Simulation summary

Crystal  System  Functional  Remark  E<sub>t</sub> − E<sub>v</sub> (0/-1), 4H-SiC [eV]
near-interface Si vacancy at nitrided SiO<sub>2</sub> on the polar faces of 4H-SiC  5.8 Å into the 4H-SiC from interface 1, the Si face, (0001), of 4H-SiC against nitrided SiO2, at a site bonded to 4 C  DFT-r2SCAN  one site in one model; the defect moves or rebonds away from this site; the same calculation in HSE06 missed its lab check  1.52